{"formula": "monoclinic HfO2", "sg": "P21/c", "case": "Tc on Hf's site, charge -1, spin 1, about C1 symmetry, nucleus: Tc with 6 O at 2.00 to 2.23 Å, part of the defect and with the most spin", "xc": "r2SCAN on HSE06 geometries", "local spin population from Voronoi analysis [electrons]": 1.672}
{"formula": "wurtzite AlN", "sg": "P6_3mc", "case": "substitutional gold impurity at the aluminum site (AuAl), charge +2, spin 1, about C3v symmetry, nucleus: Au with 4 N at 2.07 to 2.10 Å, part of the defect, 2.09 Å from the atom with the most spin", "xc": "HSE06", "local spin population from Voronoi analysis [electrons]": 0.406, "integrated s spin density inside the atomic PAW sphere [electrons]": -0.020, "atomic p spin population ρ_p (PAW sphere) [electrons]": 0.116, "d-projected spin magnetization within the atom's PAW sphere [electrons]": 0.300}
{"formula": "4H-SiC", "case": "iridium interstitial defect (Ir_{i}), 4H polytype, charge +2, spin 1/2, about Cs symmetry, nucleus: Si with 4 C at 1.86 to 1.88 Å, 4.03 Å from the atom with the most spin", "xc": "HSE06", "remark": "this charge is never the stable one; sensitive to the k-mesh", "local spin population from Voronoi analysis [electrons]": 0.038, "integrated s spin density inside the atomic PAW sphere [electrons]": 0.008, "atomic p spin population ρ_p (PAW sphere) [electrons]": 0.022, "d-projected spin magnetization within the atom's PAW sphere [electrons]": 0.002}
{"formula": "Si-I", "case": "chromium interstitial defect next to a gallium substitutional (Cr_{i}–Ga_{Si}), charge 0, spin 5/2, about C3v symmetry, nucleus: Si with 4 Si at 2.32 to 2.35 Å, 4.82 Å from the atom with the most spin, mean of 3 alike", "xc": "HSE06", "local spin population from Voronoi analysis [electrons]": 0.013, "integrated s spin density inside the atomic PAW sphere [electrons]": 0.003, "atomic p spin population ρ_p (PAW sphere) [electrons]": 0.001, "d-projected spin magnetization within the atom's PAW sphere [electrons]": 0.002}
{"formula": "ZnGaInO4", "sg": "P2/m", "case": "missing indium atom next to a substitutional hafnium impurity at the indium site (VIn–HfIn), Ga and Zn ordered in rows, charge -1, spin 1/2, on the In site with 6 O at a mean 2.19 Å and the In site with 6 O at a mean 2.19 Å, about C1 symmetry, nucleus: In with 6 O at 2.11 to 2.26 Å, 3.99 Å from the atom with the most spin", "xc": "PBEsol on HSE06 geometries", "local spin population from Voronoi analysis [electrons]": 0.000}
{"formula": "β-Si3N4", "sg": "P63/m", "case": "Se on N's site, charge +2, spin 1/2, on the N site with 3 Si at a mean 1.73 Å, about C3h symmetry, nucleus: Si with 4 N at 1.72 to 1.74 Å, 4.4 Å from the atom with the most spin, mean of 6 alike", "xc": "r2SCAN on HSE06 geometries", "local spin population from Voronoi analysis [electrons]": 0.000}
{"formula": "diamond (C)", "case": "chromium substitutional (CrC), charge -1, spin 1/2, about D2d symmetry, nucleus: C with 4 C at 1.52 to 1.54 Å, 5.05 Å from the atom with the most spin, mean of 4 alike", "xc": "r2SCAN on HSE06 geometries", "local spin population from Voronoi analysis [electrons]": 0.001}
{"formula": "monoclinic ZrO2", "sg": "P21/c", "case": "Mg on Zr's site next to Ti on Zr's site, charge -1, spin 1/2, about C1 symmetry, nucleus: Ti with 7 O at 1.78 to 2.51 Å, part of the defect, 4.22 Å from the atom with the most spin", "xc": "DD-PBE0 on HSE06 geometries", "remark": "this charge is never the stable one", "local spin population from Voronoi analysis [electrons]": 0.000}
{"formula": "theta-Al2O3", "sg": "C2/m", "case": "Si on Al's site next to a vacancy of O, charge 0, spin 1/2, on the Al site with 4 O at a mean 1.77 Å and the O site with 3 Al at a mean 1.79 Å, about C1 symmetry, nucleus: Si with 3 O at 1.70 to 1.75 Å and 1 Al at 2.45 Å, part of the defect, 3.27 Å from the atom with the most spin", "xc": "r2SCAN on HSE06 geometries", "local spin population from Voronoi analysis [electrons]": 0.153}
{"formula": "ZrHfO4", "sg": "Pc", "case": "substitutional yttrium impurity at the zirconium site (YZr), polar orthorhombic phase, Hf and Zr in alternate (001) planes, charge 0, spin 1/2, about C1 symmetry, nucleus: Y with 7 O at 2.15 to 2.38 Å, part of the defect, 2.38 Å from the atom with the most spin", "xc": "HSE06", "remark": "a lower, rearranged state exists", "local spin population from Voronoi analysis [electrons]": -0.002, "d-projected spin magnetization within the atom's PAW sphere [electrons]": -0.003}
{"formula": "β-Ga2O3", "case": "oxygen interstitial next to a substitutional hafnium impurity at the gallium site (O_{i}–Hf_{Ga}), charge 0, spin 1/2, on the Ga site with 6 O at a mean 2.00 Å, about C1 symmetry, nucleus: Hf with 7 O at 2.04 to 2.22 Å, part of the defect, 2.08 Å from the atom with the most spin", "xc": "r2SCAN on HSE06 geometries", "remark": "this charge is never the stable one", "local spin population from Voronoi analysis [electrons]": -0.011}
{"formula": "alpha-quartz SiO2", "sg": "P3221", "case": "Hf on Si's site next to N on O's site, charge +2, spin 1/2, about C1 symmetry, nucleus: Si with 3 O at 1.58 to 1.70 Å and 1 N at 1.80 Å, 1.8 Å from the atom with the most spin", "xc": "PBEsol on HSE06 geometries", "local spin population from Voronoi analysis [electrons]": 0.012}
{"formula": "zinc blende GaP", "sg": "F-43m", "case": "substitutional ruthenium impurity at the gallium site (RuGa), charge -1, spin 1, about C3v symmetry, nucleus: P with 4 Ga at 2.35 to 2.37 Å, 5.95 Å from the atom with the most spin, mean of 6 alike", "xc": "HSE06", "remark": "the ground state is unsure", "local spin population from Voronoi analysis [electrons]": 0.021, "integrated s spin density inside the atomic PAW sphere [electrons]": 0.004, "atomic p spin population ρ_p (PAW sphere) [electrons]": 0.010}
{"formula": "sinoite (Si2N2O)", "case": "substitutional vanadium impurity at the silicon site, charge -1, spin 1, about C1 symmetry, nucleus: Si with 1 O at 1.64 Å and 3 N at 1.67 to 1.74 Å, 3.2 Å from the atom with the most spin", "xc": "r2SCAN on HSE06 geometries", "local spin population from Voronoi analysis [electrons]": 0.010}
{"formula": "hafnon (HfSiO4)", "case": "substitutional fluorine impurity at the oxygen site next to a substitutional aluminum impurity at the silicon site (FO–AlSi), charge -1, spin 1/2, about Cs symmetry, nucleus: Si with 4 O at 1.60 to 1.63 Å, 3.6 Å from the atom with the most spin", "xc": "HSE06", "remark": "this charge is never the stable one", "local spin population from Voronoi analysis [electrons]": 0.009, "atomic p spin population ρ_p (PAW sphere) [electrons]": 0.003, "d-projected spin magnetization within the atom's PAW sphere [electrons]": 0.003}
{"formula": "cubic Y2O3", "case": "missing yttrium atom next to a substitutional hafnium impurity at the yttrium site (VY–HfY), charge -1, spin 1/2, on the Y site with 6 O at a mean 2.28 Å and the Y site with 6 O at a mean 2.28 Å, about C1 symmetry, nucleus: Y with 6 O at 2.11 to 2.40 Å, 2.4 Å from the atom with the most spin", "xc": "DD-PBE0 on HSE06 geometries", "remark": "this charge is never the stable one", "local spin population from Voronoi analysis [electrons]": -0.005}
{"formula": "zinc blende GaAs", "sg": "F-43m", "case": "substitutional palladium impurity at the gallium site (PdGa), charge 0, spin 3/2, about Td symmetry, nucleus: Ga with 4 As at 2.45 to 2.46 Å, 3.99 Å from the atom with the most spin, mean of 12 alike", "xc": "r2SCAN on HSE06 geometries", "remark": "the ground state is unsure", "local spin population from Voronoi analysis [electrons]": 0.022}
{"formula": "rutile TiO2", "sg": "P42/mnm", "case": "vanadium (V, which isn't a vacancy) on Ti's site, charge -1, spin 1, about D2h symmetry, nucleus: Ti with 6 O at 1.89 to 2.00 Å, 2.92 Å from the atom with the most spin, mean of 2 alike", "xc": "PBEsol on HSE06 geometries", "local spin population from Voronoi analysis [electrons]": 0.045}
{"formula": "diamond-cubic Ge", "sg": "Fd-3m", "case": "hydrogen interstitial defect (H_{i}), at the measured lattice, charge 0, spin 1/2, about D3d symmetry, nucleus: Ge with 1 H at 1.68 Å and 3 Ge at 2.41 to 2.42 Å, with the most spin, mean of 2 alike", "xc": "DD-PBE0 on HSE06 geometries", "remark": "this charge is never the stable one; probably depends on the cell's size", "local spin population from Voronoi analysis [electrons]": 0.066}
{"formula": "rutile SnO2", "sg": "P4_2/mnm", "case": "substitutional calcium impurity at the tin site (CaSn), charge 0, spin 1, about C2v symmetry, nucleus: Sn with 6 O at 2.06 to 2.07 Å, 3.63 Å from the atom with the most spin, mean of 2 alike", "xc": "HSE06", "local spin population from Voronoi analysis [electrons]": 0.000}
{"formula": "wurtzite GaN", "sg": "P63mc", "case": "Li on Ga's site next to Sn on Ga's site, charge 0, spin 1/2, about C1 symmetry, nucleus: Sn with 4 N at 2.00 to 2.08 Å, part of the defect, 4.67 Å from the atom with the most spin", "xc": "HSE06", "local spin population from Voronoi analysis [electrons]": 0.000, "d-projected spin magnetization within the atom's PAW sphere [electrons]": 0.001}
{"formula": "zinc blende SiGe", "sg": "F-43m", "case": "substitutional niobium impurity at the silicon site (NbSi), an ordered alloy, charge -1, spin 1, about Td symmetry, nucleus: Si with 4 Ge at 2.40 Å, 6.79 Å from the atom with the most spin, mean of 12 alike, the lower in isotropic coupling's size of 2 such", "xc": "HSE06", "local spin population from Voronoi analysis [electrons]": 0.000}
{"formula": "zinc blende InP", "case": "indium antisite on the phosphorus site (InP), charge +2, spin 1, about C3v symmetry, nucleus: In with 3 P at 2.52 to 2.55 Å and 1 In at 2.85 Å, 2.85 Å from the atom with the most spin, mean of 3 alike", "xc": "PBEsol on HSE06 geometries", "remark": "the ground state is unsure", "local spin population from Voronoi analysis [electrons]": 0.163}